{"compound": "Nb1 W2", "space_group": "No. 63", "system": "+1.2% biaxial strain in the (100) plane", "method": "MS2", "N(E) within ~0.2 eV of EF [states/eV per atom]": 0.432}
{"compound": "O1 Sc1 Zr3", "space_group": "No. 221", "method": "PBEsol", "ΔHf [eV atom⁻¹]": -1.2}